pure-silica chabazite (SiO$_2$) | DFT-r2SCAN | ε$_{elec}$ from r2SCAN 1.73; vs expt.: SiO2 (amorphous): electronic permittivity 2.25
K2PdSe2 (space group Immm) | DFT-r2SCAN | ε$_{elec}$ from r2SCAN 5.92